{"formula": "HfSnSi2O8", "sg": "Immm", "xc": "DFT (r2SCAN)", "calculated smallest direct gap [eV]": 3.398}
{"formula": "ZrGeSiN4", "sg": "Pm", "xc": "HSE06@PBE", "calculated smallest direct gap [eV]": 3.187}
{"formula": "SiGe", "sg": "Pm", "xc": "GFN1-xTB (tight binding)", "remark": "doubtful: the gap is so narrow that the bands may be crossed or inverted", "calculated smallest direct gap [eV]": 0.121}
{"formula": "t-zirconium(IV) oxide", "case": "+2% biaxial strain in the (001) plane", "xc": "HSE06@PBE", "calculated smallest direct gap [eV]": 5.788, "measured": "ZrO2 (tetragonal, P42/nmc): smallest direct gap 5.87 eV (film, nanostructure, 5 nm layers in Al2O3 nanolaminate, Al2O3 absorption subtracted, optical transmission and reflection)"}